* ZrTi4Ir (space group C2/m), (100) surface, 8.1 Å film: rev-vdW-DF2 work function 3.48 eV
* cadmium ferrite (CdFe2O4) (space group I4_1/amd, tetragonal), neutral fluorine interstitial defect, 28-atom cell: HSE06 theoretical widest gap near the Fermi level 1.600 eV, theoretical gap between filled and empty levels 1.600 eV, net spin moment of the cell 1 μB, largest spin moment on one atom 4.150 μB; vs lab value: CdFe2O4 (Fd-3m): band gap = 2.3 eV (n-type)
* Nb2CN (space group P6_3/mmc, hexagonal), boron at the carbon position, 1 in 8: PBEsol substitution energy 0.26 eV
* Zn3Mg5 (space group P6_3/mcm, hexagonal), neutral hydrogen interstitial defect, 32-atom cell, from the pure elements: LDA (remark: doubtful: it includes the strain energy of another functional's geometry) formation energy 0.38 eV